Calculated properties

Q: What does a mean-field microkinetic model on rev-vdW-DF2 (worse than guessing on published processes) give for thermal ALD of NiAl on Al-terminated NiAl(100) from Ni(tmeda)Cl2, then Al(N(CH3)2)3, then H2 (doses: 10 Pa for 2 s then 100 Pa for 10 s then 100 Pa for 10 s, with 5 s purges, tmeda: tetramethylethylenediamine) (remark: this model missed its lab check; growth from the precursor alone may be false; the precursor already loosens a ligand as it lands; the model has no sink for the precursor's carbon, so any that stays limits growth; saturation is unsure, as dense layers rebuild the surface; by-products leave only because the model's crowding weakens their binding; the cycles deposit an excess of the co-reactant's metal, off the film's composition, with solid C favoured; the amount may depend on the film's assumed reach; the co-reactant alone keeps depositing its own metal)?
A: The net Al growth per cycle at 400 °C is 140 atoms/nm² and the net Ni growth per cycle at 400 °C is 28 atoms/nm².